Simulation summary

* FeMoSi2 [P21], (001) surface, 4.7 Å film: DFT (r2SCAN) density of states within about 0.2 eV of the Fermi level 0.769 states/eV per atom, spin polarisation near the Fermi level -23.86 %, largest spin moment on one atom 2.270 μB